DFT results

DFT-PBEsol gives ordered CuMnAs₀.₅Sb₀.₅ [P4mm] (+2.4% strain along [001], no Poisson relaxation) (remark: not the ground state) a density of electronic states g(E) within roughly 0.2 eV on either side of the Fermi level of 0.611 states/eV per atom, a spin polarisation in the vicinity of the Fermi level of -37.27 %, a maximum atom-resolved spin moment of 3.591 μB, a strain energy per atom of 4.000 meV/atom and an axial stress under uniaxial loading (tensile positive) of 3.450 GPa.

DFT-PBEsol gives TiCoAl [P3m1] a density of electronic states g(E) within roughly 0.2 eV on either side of the Fermi level of 1.090 states/eV per atom and an average Fermi velocity of 1.564 10⁵ m/s.

DFT-r2SCAN gives ZrV₄N₅ [I4/mmm] a density of electronic states g(E) within roughly 0.2 eV on either side of the Fermi level of 0.635 states/eV per atom.

revPBE predicts that FeSi [Fm3̄m] (remark: not the ground state) has a density of electronic states g(E) within roughly 0.2 eV on either side of the Fermi level of 1.460 states/eV per atom, an average Fermi velocity of 2.596 10⁵ m/s, a spin polarisation in the vicinity of the Fermi level of -61.55 % and a maximum atom-resolved spin moment of 1.474 μB.

DFT-PBEsol predicts that Mg₃Sb₂P₄ [P4̄3m] (+3.6% (001) biaxial strain) has a density of electronic states g(E) within roughly 0.2 eV on either side of the Fermi level of 0.215 states/eV per atom and an average in-plane stress (tensile positive) of 2.244 GPa.

DFT-PBEsol predicts that CuIn [R3̄m] has a density of electronic states g(E) within roughly 0.2 eV on either side of the Fermi level of 0.408 states/eV per atom, an average Fermi velocity of 10.93 10⁵ m/s and an energy relative to the P4/mmm phase of 48.51 meV/atom.

DFT-PBEsol predicts that PtCoO₂ [R3̄m] (-4.5% axial strain in the [112̄0] direction) has a density of electronic states g(E) within roughly 0.2 eV on either side of the Fermi level of 0.224 states/eV per atom and an axial stress under uniaxial loading (tensile positive) of -14.98 GPa.

DFT-r2SCAN gives NiCo2SiGe [P-6m2] a density of electronic states g(E) within roughly 0.2 eV on either side of the Fermi level of 0.854 states/eV per atom.

DFT-r2SCAN gives AsNbS₄ [Cm] a density of electronic states g(E) within roughly 0.2 eV on either side of the Fermi level of 0.083 states/eV per atom.

DFT-PBE predicts that IrAl₃ [C2/m] (lattice parameters set to NiAl₃ values) has a density of electronic states g(E) within roughly 0.2 eV on either side of the Fermi level of 0.355 states/eV per atom.

DFT-PBEsol predicts that C15 TaV₂ (-4.5% (001) biaxial strain) has a density of electronic states g(E) within roughly 0.2 eV on either side of the Fermi level of 1.040 states/eV per atom, a strain energy per atom of 53.79 meV/atom and an average in-plane stress (tensile positive) of -14.99 GPa.

DFT-PBEsol gives Ta₂NbWMo₂ [Cmm2] (+1% (100) biaxial strain, out-of-plane dimension fixed) a density of electronic states g(E) within roughly 0.2 eV on either side of the Fermi level of 0.684 states/eV per atom, a strain energy per atom of 5.663 meV/atom and an average in-plane stress (tensile positive) of 5.409 GPa.